Simulation summary

gaseous [Zn(NCO)2]2 | PBE0-D3(BJ) | shortest Zn-N distance (centre to ligand) 1.802 Å | longest Zn-N distance (centre to ligand) 1.983 Å | intrinsic atomic orbital charge on the central Zn 1.49 e | Bader charge on the central Zn 1.28 e | distance between the two central atoms 2.891 Å
gaseous Zn(NEtMe)2⁺, doublet, cation of: bis(ethylmethylamido)zinc | ωB97X-D3(BJ) | shortest Zn-N distance (center to ligand) 1.779 Å | longest Zn-N distance (center to ligand) 1.891 Å | N-Zn-N angle 180 degrees